Simulation summary

crystal  space group  case  theory  remark  top zone-centre optical mode [cm-1]
tetragonal PdRh₂Ti  P4/mmm  -  PET-OMAD-S (machine-learned potential)  without LO-TO splitting  232
tetragonal Ti₂Zr₂GeSi  P4mm  -  HSE06 hybrid DFT  without LO-TO splitting  353
rhombohedral SnGe₃  R3̄m  -  DFT (PBEsol)  without LO-TO splitting  269
Na4OBrI  I4mm  -  DFT (PBEsol)  without LO-TO splitting  366
cubic Al₆GaBN₈  F4̄3m  P = 1.5 GPa  DFT (PBEsol)  without LO-TO splitting  777
trigonal Al₃N₂P  P3m1  +1.5% [0001]/[112̄0] shear strain  r2SCAN meta-GGA  without LO-TO splitting  785
tetragonal Cu₂Pt₃W  P4/mmm  -  PET-OMAD-S (machine-learned potential)  without LO-TO splitting  223
rhombohedral Cu₃Si₂  R3̄m  +2.25% [0001]/[11̄00] shear strain  DFT (PBEsol)  without LO-TO splitting  343